Simulation summary

NbSiO$_4$ (space group I4$_1$/amd); PBE; density: 4.69 g/cm³; energy above competing phases: 153 meV/atom; cohesive energy: 6.51 eV/atom
GdScAl$_6$ (space group Fm$\bar{3}$m); r2SCAN; formation energy: -0.43 eV per atom
BaPtGe$_3$ (space group I4mm); r2SCAN; bulk modulus: 84 GPa
Li3PrAs2 (space group P-3m1); HSE06 (remark: 4f levels left out); calculated least direct gap: 1.30 eV
RbAu (space group Fm$\bar{3}$m); r2SCAN+rVV10; magnetic moment: 0.00 μB per atom
PaScC2 (space group I41/amd); r2SCAN; volume: 15.1 Å³ per atom
BaSrI$_4$ (space group P2$_1$2$_1$2$_1$); r2SCAN+rVV10; volume: 43.5 Å³ per atom
orthorhombic CsSnBr$_3$ (space group Pnma); r2SCAN+rVV10; bulk modulus: 22 GPa